Q: What does rev-vdW-DF2 give for O2 on Rh(211) with 1.7 preadsorbed MeCp ligands per nm² (1.78 nm² cell) (remark: the layer rearranges into a lower form than its reference; it may split as it lands)?
A: The d(O_ads–Rh_surf), shortest is 1.93 Å and the d(O–O) in the adsorbate is 1.40 Å.